{"compound": "LiNiF₄", "space_group": "Cmmm", "method": "SevenNet-0 (machine-learned potential)", "remark": "without LO-TO splitting", "highest phonon wavenumber at q = 0 (without LO–TO splitting) [cm-1]": 467}